r2SCAN+rVV10 predicts that the reaction O-H* + Ru(tmm)(CO)3 → O-Ru(CO)3(tmm·H)* (Ru(tmm)(CO)3 = tricarbonyl(trimethylenemethane)ruthenium) at a full inhibitor layer of 3-hexyne (bound by hexyne + H* → C6H11*; 2.7 per nm²), less one molecule per cell, on OH-terminated a-WO$_{3}$ (4.1 OH/nm²) as a model for tungsten native oxide (supercell area of 1.46 nm²) (remark: one patch of a glass that a learned potential made) has a transition-state H–C distance (reacting atoms) of 1.32 angstrom, a transition-state Ru–O distance (reacting atoms) of 3.40 angstrom, a transition-state O–H distance (reacting atoms) of 1.40 angstrom and a transition-state Ru–C distance (reacting atoms) of 2.37 angstrom.

transition-state theory on rev-vdW-DF2//r2SCAN+rVV10 gives the reaction O-H* + Ru(cymene)(chd) → O-Ru(chd)(cymene·H)* (Ru(cymene)(chd) = (1,3-cyclohexadiene)(p-cymene)ruthenium) on TiN(111) surface with a full O monolayer at bulk-continuation N sites, one in three O present as O-H (0.93 nm² supercell, gas pressure 10 Pa) (remark: this method missed its lab check on sticking probabilities; crowded by its periodic images; from a constrained structure, not a true saddle; the product can fall back, so it assumes a further step that takes 1 s; with estimated vibrations) a log10 of the net rate per site in s⁻¹ at 150 °C, ignoring competing reactions of -17.0, a log10 of the net rate per site in s⁻¹ at 250 °C, ignoring competing reactions of -16.7, a log10 of the net rate per site in s⁻¹ at 350 °C, ignoring competing reactions of -16.4 and a log10 of the net rate per site in s⁻¹ at 450 °C, ignoring competing reactions of -16.2.

transition-state theory on rev-vdW-DF2//r2SCAN+rVV10 gives the reaction [C3H4F3S]* + HfCl4 → Cl* + [C3H4F3S]HfCl3 at a full inhibitor layer of CF3C2H4SH (bound by CF3C2H4SH → C3H4SF3* + ½ H2; 6.1 per nm²) on pristine W(110) (1.48 nm² supercell, gas pressure 10 Pa) (remark: not checked against measurements; a structure isn't fully relaxed; from a constrained structure, not a true saddle; with estimated vibrations) a lg(k/s⁻¹) for the reaction starting from the adsorbed state, 250 °C of -36.0.

transition-state theory on optB88-vdW//r2SCAN+rVV10 gives H2 adsorbed on a full inhibitor layer of trimethoxy(propyl)silane (bound by Si(nPr)(OMe)3 → SiC5H13O2* + CH2O* + ½ H2; 2.0 per nm²) on bare Mo(110) (1.54 nm² cell, gas at 10 Pa) (remark: r2SCAN+rVV10 missed its lab check on layers' densities and losses) a log10 of the equilibrium fractional coverage by the intact molecule at 250 °C, ignoring reactions of -6.3.

optB88-vdW//r2SCAN+rVV10 predicts that the reaction [C6H7N]* + HfCl4 → [C6H7N]·HfCl4* at a full inhibitor layer of aniline (bound by aniline → C6H6N* + H*; 1.7 per nm²) on bare noncrystalline HfO$_{2}$ (supercell area of 1.19 nm²) (remark: not checked against measurements; an unconfirmed saddle; one patch of a glass that a learned potential made) has an apparent barrier (transition state vs. separated reactants) of -0.88 eV and a barrier height measured from the adsorbed state of 1.31 eV.

transition-state theory on HSE06-D3(BJ)//r2SCAN+rVV10 predicts that RuO4 adsorbed on hydroxylated rutile SnO$_{2}$(110) (4.7 terminal and 4.7 bridging OH per nm²) (supercell area of 1.29 nm²) (remark: not checked against measurements; sensitive to the slab's thickness) has an Arrhenius activation energy for molecular desorption (250 °C) of 0.41 eV, a log10 k$_{des}$ (k$_{des}$ in s⁻¹) for desorption of the intact molecule at 150 °C of 10.4, a log10 k$_{des}$ (k$_{des}$ in s⁻¹) for desorption of the intact molecule at 250 °C of 11.4, a log10 k$_{des}$ (k$_{des}$ in s⁻¹) for desorption of the intact molecule at 350 °C of 12.0 and a log10 k$_{des}$ (k$_{des}$ in s⁻¹) for desorption of the intact molecule at 450 °C of 12.4.

rev-vdW-DF2//r2SCAN+rVV10 predicts that the reaction O-H* + MoO2(acac)2 → O-MoO2(acac)* + Hacac (MoO2(acac)2 = bis(acetylacetonato)dioxomolybdenum) at a full inhibitor layer of acetylacetone (enol) (bound by Hacac + OH* → C5H7O2* + H2O; 3.6 per nm²), less one molecule per cell, on amorphous Al2O3 with 7.2 OH per nm² (1.11 nm² cell) (remark: not checked against measurements; one patch of a glass that a learned potential made; the inhibitors move aside, over an unknown barrier; the slab has a lower form; the top may be a constrained point on the way into the layer) has an apparent barrier (transition state vs. separated reactants) of 0.34 eV.

optB88-vdW//r2SCAN+rVV10 predicts that H2 adsorbed on a-SiO$_{2}$ at 4.1 OH nm⁻² with surface-bound O-Ru(EtCp)* from the Ru(EtCp)(pyrrolyl) + O-H* ligand-exchange step with pyrrole elimination (supercell area of 1.45 nm²) (remark: not checked against measurements; one patch of a glass that a learned potential made; the precursor's own reaction is doubtful; the slab has a lower form) has a molecular adsorption energy, E(surface + molecule) − E(surface) − E(molecule) of -0.35 eV.